Computed values

Ti2MoIr3Si3 [Amm2] by r2SCAN → energy of formation -0.88 eV/atom
Hg2Zn5Te7 [I-4m2], neutral Te self-interstitial, 28-atom cell, from the pure elements by r2SCAN → defect formation energy 1.45 eV
YCu4Ga6 [P-6m2], Si at the Ga position (12-fold site), 5.56% Si by HSE06 → density of states within about 0.4 eV of the Fermi level 0.275 states/eV per atom
Mg3Cu2Zn2P4 [P-3m1], neutral Cu-on-Zn antisite, 33-atom cell, from the pure elements by r2SCAN → defect formation energy 0.01 eV